Computed values

r2SCAN run on InAl7N8 in Cm, iridium at the indium position, ordered alloy finished: distance from the Ir atom to its nearest neighbour, N (charge +2) = 1.93 Å, displacement of the Ir atom from the lattice site (charge +2) = 0.12 Å, distance from the Ir atom to its nearest neighbour, N (charge +1) = 1.97 Å, displacement of the Ir atom from the lattice site (charge +1) = 0.17 Å, distance from the Ir atom to its nearest neighbour, N (charge 0) = 2.02 Å, displacement of the Ir atom from the lattice site (charge 0) = 0.12 Å
r2SCAN run on orthorhombic Ta3N5, iridium at the tantalum position, 8f Wyckoff site, 6 N neighbours, mean distance 2.09 Å finished: distance from the Ir atom to its nearest neighbour, N (charge +3) = 2.01 Å, displacement of the Ir atom from the lattice site (charge +3) = 0.13 Å, distance from the Ir atom to its nearest neighbour, N (charge -1) = 2.03 Å, displacement of the Ir atom from the lattice site (charge -1) = 0.07 Å, distance from the Ir atom to its nearest neighbour, N (charge -2) = 2.04 Å, displacement of the Ir atom from the lattice site (charge -2) = 0.06 Å
DD-RSH-CAM run on Al7BN8 in Cm, iridium at the boron position, ordered alloy finished: distance from the Ir atom to its nearest neighbour, N (charge -1) = 2.15 Å, displacement of the Ir atom from the lattice site (charge -1) = 0.07 Å, distance from the Ir atom to its nearest neighbour, N (charge -2) = 2.16 Å, displacement of the Ir atom from the lattice site (charge -2) = 0.33 Å, distance from the Ir atom to its nearest neighbour, N (charge -3) = 2.20 Å, displacement of the Ir atom from the lattice site (charge -3) = 0.53 Å